Simulation summary

tetragonal ordered Ta<sub>2</sub>Si<sub>0.75</sub>Ge<sub>0.25</sub> [P422]
functional: PBEsol
single-crystal elastic constant C33: 324.1 GPa
single-crystal elastic constant C44: 135.2 GPa
Poisson's ratio (Voigt–Reuss–Hill average): 0.288
longitudinal sound velocity v<sub>l</sub> (polycrystalline): 5.178 km/s
v<sub>t</sub> (polycrystal): 2.827 km/s
elastic-constant Debye temperature T<sub>D</sub>: 372.6 K

tetragonal ZnNaAsO<sub>4</sub> [I-4]
functional: PBEsol
single-crystal elastic constant C33: 52.80 GPa
single-crystal elastic constant C44: 20.90 GPa
Poisson's ratio (Voigt–Reuss–Hill average): 0.349
longitudinal sound velocity v<sub>l</sub> (polycrystalline): 4.484 km/s
v<sub>t</sub> (polycrystal): 2.157 km/s
elastic-constant Debye temperature T<sub>D</sub>: 292.6 K

Zr3Pt2PdZn3 [P-62m]
functional: PBEsol
single-crystal elastic constant C33: 148.3 GPa
single-crystal elastic constant C44: 70.76 GPa
Poisson's ratio (Voigt–Reuss–Hill average): 0.375
longitudinal sound velocity v<sub>l</sub> (polycrystalline): 4.453 km/s
v<sub>t</sub> (polycrystal): 1.992 km/s
elastic-constant Debye temperature T<sub>D</sub>: 260.6 K

trigonal PbSrSO<sub>6</sub> [P312]
functional: PBEsol
single-crystal elastic constant C33: 109.9 GPa
single-crystal elastic constant C44: 37.62 GPa
Poisson's ratio (Voigt–Reuss–Hill average): 0.315
longitudinal sound velocity v<sub>l</sub> (polycrystalline): 5.148 km/s
v<sub>t</sub> (polycrystal): 2.673 km/s
elastic-constant Debye temperature T<sub>D</sub>: 374.9 K

tetragonal IrLaSiC [P4/nmm]
functional: PBEsol
single-crystal elastic constant C33: 266.0 GPa
single-crystal elastic constant C44: 70.70 GPa
Poisson's ratio (Voigt–Reuss–Hill average): 0.287
longitudinal sound velocity v<sub>l</sub> (polycrystalline): 5.329 km/s
v<sub>t</sub> (polycrystal): 2.912 km/s
elastic-constant Debye temperature T<sub>D</sub>: 376.4 K

tetragonal Fe<sub>2</sub>SrPAs [I4mm]
functional: r²SCAN
single-crystal elastic constant C33: 91.74 GPa
single-crystal elastic constant C44: 49.33 GPa
Poisson's ratio (Voigt–Reuss–Hill average): 0.257
longitudinal sound velocity v<sub>l</sub> (polycrystalline): 5.266 km/s
v<sub>t</sub> (polycrystal): 3.010 km/s
elastic-constant Debye temperature T<sub>D</sub>: 386.1 K

trigonal WNbSe<sub>3</sub>Te [P3m1]
functional: rVV10
single-crystal elastic constant C33: 56.01 GPa
single-crystal elastic constant C44: 10.07 GPa
Poisson's ratio (Voigt–Reuss–Hill average): 0.281

tetragonal ordered MgSn<sub>0.5</sub>Si<sub>0.5</sub>As<sub>2</sub> [I-4]
functional: CAM-B3LYP
single-crystal elastic constant C33: 86.29 GPa
single-crystal elastic constant C44: 46.67 GPa
Poisson's ratio (Voigt–Reuss–Hill average): 0.267
longitudinal sound velocity v<sub>l</sub> (polycrystalline): 5.152 km/s
v<sub>t</sub> (polycrystal): 2.907 km/s
elastic-constant Debye temperature T<sub>D</sub>: 327.6 K